Computed values

formula  system  method  remark  result
amorphous In-Ga-O with In:Ga = 1:5  Ga atom (neighbours O at 1.83, 1.83, 1.85 and 1.97 Å; nearest metal Ga at 3.04 Å; 4.5 Å from the defect) at an O vacancy holding two H (charge +1; as H2; the missing O was bonded to 3 Ga; nearest metals Ga at 2.2 Å, Ga at 2.2 Å, Ga at 2.5 Å, In at 3.5 Å and Ga at 3.7 Å)  LAK on r2SCAN geometries  a learned potential made the glass; it may ionize in a larger cell; this form is never the stable one in HSE06  net s spin on the atom (in its PAW sphere) 0.002 electrons; net p spin on the atom (in its PAW sphere) 0.002 electrons; net d spin on the atom (in its PAW sphere) 0.001 electrons
a-InGaZnO$_{4}$ at a low density of 5.53 g/cm³  O atom (neighbours Ga at 1.84 Å (which has 3 O), Zn at 2.07 Å (4 O), Zn at 2.12 Å (4 O), In at 2.18 Å (6 O); 2.47 Å from the defect) at an O vacancy (charge +1; the missing O was bonded to 2 In, 1 Ga and 1 Zn; nearest metals Ga at 1.7 Å, Zn at 2.0 Å, In at 2.5 Å, In at 2.9 Å and Ga at 3.2 Å)  LAK on r2SCAN geometries  a learned potential made the glass; this form is never the stable one in HSE06  net s spin on the atom (in its PAW sphere) 0.005 electrons; net p spin on the atom (in its PAW sphere) 0.057 electrons
amorphous Ga-Zn-O with Ga:Zn = 1:1  Zn atom (neighbours O at 1.85 and 2.00 Å; nearest metal Ga at 2.71 Å; 2.17 Å from the defect) with the most spin in its sphere at an O vacancy (charge +1; the missing O was bonded to 2 Ga and 1 Zn; nearest metals Ga at 1.9 Å, Zn at 2.2 Å, Ga at 2.9 Å, Ga at 3.0 Å and Ga at 3.6 Å)  LAK on r2SCAN geometries  a learned potential made the glass; this form is never the stable one in HSE06  net s spin on the atom (in its PAW sphere) 0.083 electrons; net p spin on the atom (in its PAW sphere) 0.069 electrons; net d spin on the atom (in its PAW sphere) 0.000 electrons
a-InGaZnO (In:Ga:Zn = 2:1:3)  O atom (neighbours Zn at 1.88 Å (which has 4 O), Zn at 1.93 Å (3 O), In at 2.13 Å (6 O); 2.49 Å from the defect) at interstitial H (charge 0; as H on metal; nearest metals Zn at 1.6 Å, Zn at 1.7 Å, Zn at 1.9 Å, Zn at 3.2 Å and Zn at 3.2 Å)  HSE06 on r2SCAN geometries  a learned potential made the glass; the structure isn't a minimum in HSE06; this form is never the stable one in HSE06  net s spin on the atom (in its PAW sphere) 0.004 electrons; net p spin on the atom (in its PAW sphere) 0.090 electrons
a-InGaZnO (In:Ga:Zn = 4:1:1)  In atom (neighbours O at 2.02, 2.12, 2.25 and 2.43 Å; H at 1.80 Å; nearest metal In at 3.27 Å; 1.8 Å from the defect) at an O vacancy holding one H (charge 0; as H on metal; the missing O was bonded to 3 In and 1 Ga; nearest metals In at 2.1 Å, In at 2.4 Å, Ga at 2.6 Å, In at 3.0 Å and In at 3.0 Å)  r2SCAN  a learned potential made the glass; this form is never the stable one in HSE06  net s spin on the atom (in its PAW sphere) 0.004 electrons; net p spin on the atom (in its PAW sphere) 0.005 electrons; net d spin on the atom (in its PAW sphere) 0.001 electrons
amorphous In-Ga-Zn oxide (In:Ga:Zn = 1:3:6)  Zn atom (neighbours O at 1.90, 1.94, 2.02 and 2.04 Å; nearest metal Ga at 2.88 Å; 4.12 Å from the defect) at interstitial H (charge 0; as H on metal; nearest metals Zn at 1.7 Å, In at 2.3 Å, Zn at 2.5 Å, Ga at 2.6 Å and Ga at 3.2 Å)  LAK on r2SCAN geometries  a learned potential made the glass; the structure isn't a minimum in HSE06; this form is never the stable one in HSE06  net s spin on the atom (in its PAW sphere) 0.000 electrons; net p spin on the atom (in its PAW sphere) 0.006 electrons; net d spin on the atom (in its PAW sphere) 0.017 electrons
a-InGaZnO (In:Ga:Zn = 1:1:2)  Zn atom (neighbours O at 1.94, 1.96, 2.01 and 2.17 Å; H at 1.83 Å; nearest metal Zn at 2.67 Å; 1.83 Å from the defect) at interstitial H (charge 0; as H on metal; nearest metals Zn at 1.8 Å, Zn at 1.8 Å, Ga at 2.5 Å, Zn at 2.9 Å and Zn at 3.0 Å)  r2SCAN  a learned potential made the glass; the structure isn't a minimum in HSE06; this form is never the stable one in HSE06  net s spin on the atom (in its PAW sphere) -0.012 electrons; net p spin on the atom (in its PAW sphere) -0.004 electrons; net d spin on the atom (in its PAW sphere) 0.063 electrons
amorphous In-Ga-Zn oxide (In:Ga:Zn = 2:1:1)  H atom (neighbours Zn at 1.73 Å (which has 4 O); nearest O at 2.36 and 2.38 Å) with the most spin in its sphere at interstitial H (charge 0; as H on metal; nearest metals Zn at 1.7 Å, In at 2.5 Å, Ga at 2.6 Å, In at 2.7 Å and In at 2.7 Å)  HSE06 on r2SCAN geometries  a learned potential made the glass; this form is never the stable one in HSE06  net s spin on the atom (in its PAW sphere) 0.242 electrons
amorphous Ga-Zn oxide (Ga:Zn = 1:5)  Ga atom (neighbours O at 1.82, 1.82 and 1.83 Å; nearest metal Ga at 2.90 Å; 1.79 Å from the defect) at an O vacancy (charge +1; the missing O was bonded to 2 Ga and 1 Zn; nearest metals Ga at 1.8 Å, Ga at 2.0 Å, Zn at 2.6 Å, Zn at 3.0 Å and Zn at 3.4 Å)  LAK on r2SCAN geometries  a learned potential made the glass; this form is never the stable one in HSE06  net s spin on the atom (in its PAW sphere) 0.029 electrons; net p spin on the atom (in its PAW sphere) 0.059 electrons; net d spin on the atom (in its PAW sphere) 0.016 electrons
amorphous Ga-Zn-O with Ga:Zn = 1:2  O atom (neighbours Ga at 1.83 Å (which has 4 O), Zn at 1.87 Å (3 O), Zn at 1.97 Å (4 O); 2.94 Å from the defect) at an O vacancy (charge +1; the missing O was bonded to 1 Ga and 2 Zn; nearest metals Zn at 1.6 Å, Ga at 1.8 Å, Zn at 2.4 Å, Ga at 3.2 Å and Zn at 3.4 Å)  r2SCAN  a learned potential made the glass; this form is never the stable one in HSE06  net s spin on the atom (in its PAW sphere) 0.003 electrons; net p spin on the atom (in its PAW sphere) 0.078 electrons
amorphous In-Zn oxide (In:Zn = 2:1)  In atom (neighbours O at 2.08, 2.10, 2.10, 2.14 and 2.33 Å; nearest metal Zn at 3.13 Å; 2.52 Å from the defect) at an O vacancy (charge +1; the missing O was bonded to 4 In; nearest metals In at 1.7 Å, In at 2.4 Å, In at 2.5 Å, In at 2.8 Å and Zn at 3.6 Å)  LAK on r2SCAN geometries  a learned potential made the glass; it may ionize in a larger cell; this form is never the stable one in HSE06  net s spin on the atom (in its PAW sphere) 0.001 electrons; net p spin on the atom (in its PAW sphere) 0.000 electrons; net d spin on the atom (in its PAW sphere) 0.001 electrons
a-InGaZnO (In:Ga:Zn = 1:4:1)  O atom (neighbours Ga at 1.82 Å (which has 4 O), Ga at 1.85 Å (4 O), Zn at 2.05 Å (5 O); 2.32 Å from the defect) at interstitial H (charge 0; as H on metal; nearest metals Zn at 1.7 Å, Ga at 2.1 Å, Ga at 2.6 Å, Ga at 2.7 Å and Ga at 3.1 Å)  LAK on r2SCAN geometries  a learned potential made the glass; this form is never the stable one in HSE06  net s spin on the atom (in its PAW sphere) 0.005 electrons; net p spin on the atom (in its PAW sphere) 0.086 electrons